DFT results

1. polar orthorhombic (Pca21) HfO2 with Ca on 6.25% of the cation sites and compensating vacancies on 3.12% of the O sites, stress-free, one quasi-random Hf30Ca2O62 cell, uniform polarization reversal through the tetragonal structure: PBEsol (remark: not checked against measurements; the tetragonal structure is distorted) polarisation switching barrier 53.2 meV per formula unit, ΔE between final and initial polarization states, E_final − E_initial, with dopants kept on their original sites 37.1 meV per formula unit, spontaneous polarization Ps (half the switched charge along c) 45.1 μC cm⁻²
2. wurtzite ZnO with Mg on 50% of the cation sites, (0001) film at +3% biaxial strain, one quasi-random Zn24Mg24O48 cell, uniform polarization reversal through the layered hexagonal structure: r2SCAN+rVV10 (remark: not checked against measurements) polarisation switching barrier 23.6 meV per formula unit, ΔE between final and initial polarization states, E_final − E_initial, with dopants kept on their original sites 0.1 meV per formula unit
3. polar orthorhombic (Pca21) Hf0.5Zr0.5O2 with Ga on 6.25% of the cation sites and F on 3.12% of the anion sites, stress-free, one quasi-random Hf15Zr15Ga2O62F2 cell, uniform polarization reversal through the tetragonal structure: r2SCAN (remark: not checked against measurements; the tetragonal structure is distorted) polarisation switching barrier 48.3 meV per formula unit, ΔE between final and initial polarization states, E_final − E_initial, with dopants kept on their original sites 23.3 meV per formula unit, spontaneous polarization Ps (half the switched charge along c) 43.8 μC cm⁻²
4. polar Pca2₁ phase of HfO2 with 12.5 cat.% Yb and compensating vacancies on 3.12% of O sites, no applied stress, one quasirandom Hf28Yb4O62 supercell, single-domain homogeneous reversal, Pbcm-mediated, O crossing from one side of the cation planes to the other: r2SCAN (remark: not checked against measurements) polarisation switching barrier 191.9 meV per formula unit, ΔE between final and initial polarization states, E_final − E_initial, with dopants kept on their original sites 18.6 meV per formula unit, spontaneous polarization Ps (half the switched charge along c) 70.4 μC cm⁻²
5. polar orthorhombic (space group No. 29) HfO2 co-substituted with Y (3.12% of cation sites) and Sc (3.12% of cation sites) plus compensating O-site vacancies (1.56% of O sites), zero external stress, one special quasi-random Hf30YScO63 cell, domain-wall-free switching with interchange of the spacer and polar layers: r2SCAN (remark: not checked against measurements; another path to the same state is lower) polarisation switching barrier 73.1 meV per formula unit
6. polar orthorhombic (Pca21) HfO2, (101) film at -3% biaxial strain, lowest unconstrained path found for polarization reversal in 32 formula units: LDA (remark: not checked against measurements; the path passes a structure below both polar states; the saddle is unconfirmed; its saddle is one of uniform reversal) polarisation switching barrier 29.7 meV per formula unit
7. wurtzite AlN alloyed with B at 8.33% of the cation sites, (0001) epitaxial film, biaxial strain of 0%, alloy modelled by one Al44B4N48 SQS, spatially uniform P reversal passing through hexagonal BN-like layers: r2SCAN+rVV10 (remark: not checked against measurements) polarisation switching barrier 399.9 meV per formula unit, ΔE between final and initial polarization states, E_final − E_initial, with dopants kept on their original sites 0.0 meV per formula unit
8. wurtzite GaN alloyed with La at 16.7% of the cation sites, (0001) epitaxial film, biaxial strain of 0%, alloy modelled by one Ga40La8N48 SQS, spatially uniform P reversal passing through hexagonal BN-like layers: r2SCAN (remark: not checked against measurements) polarisation switching barrier 434.6 meV per formula unit, ΔE between final and initial polarization states, E_final − E_initial, with dopants kept on their original sites 9.5 meV per formula unit, spontaneous polarization Ps (half the switched charge along c) 119.6 μC cm⁻²